The (11-20) face of Ag1 Ba2 Li1 P2 in P-6m2 (4.4 Å film) was studied in DFT (PBEsol), where its ionization potential equals 2.58 eV.
Within HSE06 hybrid DFT, the (010) face of As3 Bi1 Se6 in P21/m (5.7 Å film) is found to have an ionization potential of 5.67 eV.
A sheet of PbZnTe2 in P3m1 (1 layer) was studied in HISS+SOC (remark: doubtful), where its ionization potential equals 6.00 eV.
The (11-20) face of Br1 Cs1 O3 in R3m (6.4 Å film) was studied in r2SCAN meta-GGA, where its ionization potential equals 6.75 eV.
The (100) surface of CrBO4 in I-4 (4.6 Å film) was studied in r2SCAN meta-GGA, where its ionization potential equals 7.39 eV.
The (100) face of perovskite SrHfS3 in Pnma (3.5 Å film) was studied in r2SCAN+D3(BJ)+SOC, where its ionization potential equals 5.35 eV.
Within r2SCAN meta-GGA, the (10-11) face of F6 Mn2 Sr1 in P-31m (10.5 Å film) is found to have an ionization potential of 4.96 eV.
Within SCAN+rVV10, the (11-20) face of Al3 In1 P2 Sb2 in P3m1 (10.4 Å film) is found to have an ionization potential of 5.17 eV.
The (010) surface of In2MnZr2S6 in C2/m (10.9 Å film) was studied in r2SCAN+rVV10 (remark: not the ground state), where its ionization potential equals 5.48 eV.
A neutral hydrogen vacancy (6-fold site) in a sheet of Cl1 H2 La1 (72-atom cell) was studied in r2SCAN meta-GGA, where its ionization potential equals 4.88 eV.
The (11-20) surface of SrSn2As2 in R-3m (8.4 Å film) was studied in DFT (PBEsol), where its ionization potential equals 3.84 eV.
Within optB86b-vdW, a sheet of Bi2S2Te in R-3m (1 layer) is found to have an ionization potential of 6.30 eV.
Within DFT (PBEsol), the (100) surface of GeSc2Te4 in I-4m2 (5.8 Å film) is found to have an ionization potential of 4.94 eV.
Within optB86b-vdW, the (11-20) face of Cd3 Mg1 S1 Te3 in P3m1 (11.1 Å film) is found to have an ionization potential of 5.46 eV.
Within rVV10, a nanosheet of CuC2NH2Br in P-1 (1 layer) is found to have an ionization potential of 4.64 eV.
Within HSE06 hybrid DFT, sulfur incorporated on the oxygen sublattice in a sheet of Ni1 O2 (1 in 24) (remark: doubtful) is found to have an ionization potential of 9.06 eV.